Simulation summary

When B8HfNb4Ta (space group C2/m) ((001) in-plane biaxial strain of +2.25%) is calculated with DFT (r2SCAN), the theoretical band-gap energy is 0.00 eV.

When Ba2Ni3Pt (space group R-3m) (+2% strain along the [0001] axis, no transverse cell relaxation) is calculated with DFT (r2SCAN), the theoretical band-gap energy is 0.00 eV.

When Nb2Re2S5Te3 (space group P3m1) ((0001) in-plane biaxial strain of -2%) is calculated with BEEF-vdW, the theoretical band-gap energy is 0.00 eV.

When F3InNb (space group Pm-3m) (cell parameters taken from VInF3) is calculated with hybrid DFT (HSE06) (remark: doubtful: a missing or small moment may come from starting with too little spin, or none), the theoretical band-gap energy is 0.00 eV.

We ran HSE06+D3(BJ) on C10H6As4Se4 (space group Fmmm) and found that its theoretical band-gap energy is 0.63 eV.

We ran hybrid DFT (HSE06) on Na2BaBe2F8 (space group R-3m) and found that its theoretical band-gap energy is 9.14 eV.

In the lab, unstrained Sr2Nb2O7 (layered perovskite, Cmc21) shows a band gap of 4.0 eV. When layered perovskite strontium pyroniobate (space group Cmc21) (uniaxially strained by -1% along [100]) is calculated with SCAN, the theoretical band-gap energy is 3.22 eV.

When YScGaN3 (space group Imm2) (on the lattice of YScInN3) is calculated with AM05, the theoretical band-gap energy is 1.08 eV.